With rev-vdW-DF2, we obtain for the band of the scissor of CH2 bonded to C and N (mixed with the antisymmetric deformation of CH3 bonded to N; 2 modes per cell) at the reacting site after the step N-H* + Hf(NEtMe)4 → N-Hf(NEtMe)3* + HNEtMe on (0001)-oriented β-Si3N4 with 6.0 NH2 and 6.0 NH surface species per nm² (cell area 1.5 nm²) (remark: such values missed their lab check in r2SCAN+rVV10; the product may have lower forms) an ω_harm (intensity-weighted mean) of 1414 1/cm.
With r2SCAN+rVV10, we obtain for the band of the bend of CH bonded to two C (the 5th highest in wavenumber of 6 such; one mode per cell) at the reacting site after the step O-H* + SiPh(OMe)3 → O-SiPh(OMe)2* + MeOH on amorphous SiO2 with 4.1 OH per nm² (1.5 nm² cell) (remark: such values missed their lab check in r2SCAN+rVV10; one small patch, and a learned potential made the glass; the product may have lower forms) a harmonic vibrational frequency of 951 1/cm and a vibrational wavenumber in the harmonic approximation with hydrogen exchanged for deuterium of 776 1/cm.
Calculations on the band of the symmetric Si-C stretch of CH3 bonded to Si (mixed with the motion of the slab's own bonds; one mode per cell) at the reacting site after the step SiMe3(NMe2) → SiMe3* + NMe2* on (0001)-oriented α-Al2O3 with a bare surface (cell area 1.4 nm²) with r2SCAN+rVV10 (remark: such values missed their lab check in r2SCAN+rVV10; the product may have lower forms) yield a harmonic vibrational frequency of 659 1/cm.
Calculations on the band of the bend of SiH bonded to three Si (2 modes per cell) at the reacting site after the step Si-H* + HfCp(NMe2)3 → Si-Hf(C5H5)(NMe2)2* + HNMe2 on H-passivated Si(100)-2×1 surface made up of H–Si–Si–H dimers (cell area 1.2 nm²) with r2SCAN+rVV10 (remark: the product may have lower forms) yield an ω_harm (intensity-weighted mean) of 632 1/cm and a vibrational wavenumber in the harmonic approximation with hydrogen exchanged for deuterium of 465 1/cm.